DFT results

When Ga2AlP2As (space group Cm) is calculated with r2SCAN+D4, the mean electronic relative permittivity is 9.163 and the long-wavelength refractive index (mean over directions) is 3.027.
We ran DFT-r2SCAN on monoclinic CoCuAl5 (space group Cm) and found that its electron-phonon coupling constant λ is 0.408 and its electrons' mean free path at 300 K is 7.655 nm.
When rhombohedral Na2SiSO6 (space group R3) is calculated with DFT-r2SCAN, the volume is 10 Å³/atom.
We ran DFT-PBEsol on trigonal CaScCu2Ga2 (space group P-3m1) and found that its lowest optical phonon at the zone centre (negative if imaginary) is 99.06 cm⁻¹.
When MgZn2O3 (space group P-4m2) is calculated with DFT-PBEsol, the lowest optical phonon at the zone centre (negative if imaginary) is 78.63 cm⁻¹, the mean lattice thermal conductivity at 300 K is 27.48 W/(m K), the lattice thermal conductivity across the c axis at 300 K is 31.59 W/(m K), the lattice thermal conductivity along the c axis at 300 K is 19.24 W/(m K) and the mean lattice thermal conductivity at 300 K with a single isotope of each element is 29.32 W/(m K).
When tetragonal BaRhCoAs2 (space group I-4m2) is calculated with DFT-HSE06, the volume is 20 Å³/atom.
When tetragonal Ca4La4IrRu (space group I4/mmm) is calculated with DFT-HSE06, the lowest optical phonon at the zone centre (negative if imaginary) is -48.49 cm⁻¹.
When hexagonal ordered CaCuAs0.5Sb0.5 (space group P-6m2) (biaxial ε∥ = -1.2%, (10-10) plane) is calculated with DFT-r2SCAN, the density of states within about 0.2 eV of the Fermi level is 0.132 states/eV per atom, the energy relative to the unstrained cell is 2.505 meV/atom and the mean in-plane stress, positive in tension is -1.578 GPa.